[DFT (r2SCAN)] Co4Rh3 (11-20) surface (space group #160), film thickness 3.9 Å (remark: doubtful): work function = 4.4 eV
[DFT-PBEsol] B19 WIr (space group Pmma), (110) surface, 8.2 Å film: work function = 4.6 eV
[DFT-PBEsol] C54-titanium disilicide (110) surface, film thickness 4.1 Å (remark: doubtful): work function = 3.8 eV; vs measured: TiSi2 (Fddd): work function 4 eV (approximate mid-value of reported values)
[v2-sregTM] CuInSn, film with its surfaces parallel to the (101) planes, roughly 11 Å in thickness, corresponding to a {111} face of the cubic parent: work function = 4.3 eV
[DFT-PBEsol] Po (space group R-3m), (0001) surface, 12.6 Å film: work function = 4.4 eV
[hybrid DFT (HSE06)] Ag2Cu2In (10-11) surface (space group #166), film thickness 10.0 Å: work function = 4.0 eV
[DFT (r2SCAN)] barium iridate (10-10) surface (space group #186), film thickness 9.9 Å: work function = 2.9 eV
[MS-B86bl] Hf4Mn (110) surface (space group #87), film thickness 10.9 Å: work function = 3.6 eV
[DFT-PBEsol] lanthanum monogermanide (100) surface (space group #63), film thickness 11.3 Å: work function = 3.5 eV
[DFT (r2SCAN)] Mo2RhTa3, film with its surfaces parallel to the (010) planes, ≈13-Å-thick layer, film plane {110} in the underlying cubic frame, outermost Mo exchanged for Cr (remark: doubtful): work function = 4.5 eV
[DFT (r2SCAN)] MnRh4Ti5 (110) surface (space group #123), film thickness 6.3 Å (remark: doubtful): work function = 4.2 eV
[HSEsol] Mo4Zr (100) surface (space group #87), film thickness 10.7 Å: work function = 4.4 eV
[hybrid DFT (HSE06)] RuSn4 (110) surface (space group #68), film thickness 5.5 Å: work function = 4.5 eV
[TASK] Cr2ScTe4 (001) surface (space group #12), film thickness 6.1 Å (remark: doubtful): work function = 5.2 eV
[mBEEF] CaNbO3 (001) surface (space group #62), film thickness 8.2 Å: work function = 2.8 eV
[r2SCAN+D3(BJ)-ATM] Mo3S9SeW2, N at the S position (site 8 of 9) in a sheet, x_N = 11.1% (remark: doubtful): work function = 5.9 eV